Calculated properties

crystal; space group; system; theory; atomic volume [Å³ per atom]
rhombohedral AlB4N4P; R3m; biaxially strained by +1.5% in the (0001) plane; MACE-MPA-0 (machine-learned potential); 8
monoclinic ordered Hf0.5Ti0.5O2; P21; biaxially strained by -1.6% in the (001) plane; PET-OMat-S (machine-learned potential); 11